Computed values

| Formula | Space group | Functional | Hydrostatic pressure coefficient of the energy gap [meV/GPa] | Theoretical hydrostatic deformation potential of the gap (dE_g/dlnV) [eV] | Theoretical aV (lowest direct gap) [eV] | Bulk modulus B [GPa] |
|---|---|---|---|---|---|---|
| SrYIn | Pnma | r²SCAN | -9.7 | 0.34 | 0.23 | 34.9 |
| KScP2S6 | Fdd2 | r2SCAN+rVV10 | 27.9 | -0.36 | -0.40 | 12.9 |